Calculated properties

| formula | case | functional | remark | BE of occupied level 1 (levels counted from the highest, degeneracies grouped) [eV] | BE of occupied level 2 (levels counted from the highest, degeneracies grouped) [eV] | BE of occupied level 3 (levels counted from the highest, degeneracies grouped) [eV] | BE of occupied level 4 (levels counted from the highest, degeneracies grouped) [eV] | BE of occupied level 5 (levels counted from the highest, degeneracies grouped) [eV] | BE of occupied level 6 (levels counted from the highest, degeneracies grouped) [eV] |
|---|---|---|---|---|---|---|---|---|---|
| gaseous IrCp | name: (cyclopentadienyl)iridium | G0W0@ωB97X-D3(BJ)//ωB97X-D3(BJ) | not checked against measurements | 6.5 | 6.6 | 7.3 | 7.6 | 7.9 | 8.1 |